DFT results

Ti2Nb (P-3m1, No. 164) by DFT-PBE => lattice constant a 2.910 Å, lattice constant c 14.52 Å, density 5.883 g/cm³, mean distance to the nearest neighbour 2.872 Å
WMoS2Te2 (P-6m2), at 6 GPa by PBE+D3(BJ) => lattice constant a 3.242 Å, lattice constant c 12.37 Å, density 8.836 g/cm³, mean distance to the nearest neighbour 2.541 Å, shortest distance from Mo to its first shell of neighbours 2.663 Å, longest distance from Mo to its first shell of neighbours 2.663 Å
HfSe2 (P21/c), +2% biaxial strain in the (100) plane by DFT-PBE => lattice constant a 6.345 Å, lattice constant b 6.828 Å, lattice constant c 6.830 Å, density 7.646 g/cm³, mean distance to the nearest neighbour 2.693 Å, shortest distance from Hf to its first shell of neighbours 2.646 Å [lab value: unstrained HfSe2 (P-3m1): density = 7.46 g/cm³]
SnGe2Te3 (P-3m1, No. 164) by DFT-PBEsol => lattice constant a 4.260 Å, lattice constant c 10.47 Å, density 6.528 g/cm³, mean distance to the nearest neighbour 2.991 Å, shortest distance from Ge to its first shell of neighbours 2.964 Å, longest distance from Ge to its first shell of neighbours 2.968 Å